First-principles data

Pb3SSe2 (P-3m1) (+1.5% biaxial strain in the (0001) plane) was studied in DFT-LDA, where its V/N equals 26.5 A^3/atom.